Computed values

H2_ad → 2 H_ad on Mo(110) with a preadsorbed I layer of 6.2 atoms nm⁻², 1.12 nm² cell; rev-vdW-DF2 (remark: this method missed its lab check on clean surfaces' barriers); energy barrier for the surface reaction from the adsorbed initial state 0.06 eV; transition-state energy relative to the separately adsorbed products 1.08 eV; energy of the activated complex relative to the reactant in the gas phase -0.12 eV; ΔETS relative to the clean surface (gas-phase reference for both) 0.22 eV
CH3CH2I(ads) → CH3CHI(ads) + H(ads) on Ir(111) with 1.9 nm⁻² of preadsorbed hexafluoroacetylacetonate, 1.61 nm² cell, hfac: hexafluoroacetylacetonate; r²SCAN+rVV10//rev-vdW-DF2 (remark: the same calculation in rev-vdW-DF2 missed its lab check on clean surfaces' barriers); energy barrier for the surface reaction from the adsorbed initial state 0.71 eV; transition-state energy relative to the separately adsorbed products 0.69 eV
RhCl(PF3)2(ads) → RhCl(PF3)(ads) + PF3(ads) on B-covered Rh(111), initial B coverage 23.5 atoms nm⁻², 1.57 nm² cell; RPBE//rev-vdW-DF2 (remark: the surface itself rearranges; a bond is so stretched that an adsorbate may be little more than its pieces; the layer rearranges into a higher form than its reference, and a lower one may exist; it may split as it lands; the layer has a lower arrangement that the search missed; the barrier may be far too high, as the path may not begin at the reactant's lowest pose; the search may have missed a lower arrangement of the layer); energy barrier for the surface reaction from the adsorbed initial state 0.97 eV
elementary step (CH3)2NNH2* → N(CH3)2* + NH2* on the Ru(0001) surface precovered by acetylacetonate (2.5 per nm²), 1.59 nm² cell, acac: acetylacetonate; RPBE//rev-vdW-DF2; energy barrier for the surface reaction from the adsorbed initial state 0.45 eV